Ga2Zn3CdAg2S8 in P1, No. 1 / HSE06 / calculated smallest direct band-gap energy Eg,dir 2.67 eV / calculated E_gap with SO coupling 2.66 eV
BaP8 in P-1, No. 2 / r2SCAN+rVV10 / calculated smallest direct band-gap energy Eg,dir 1.31 eV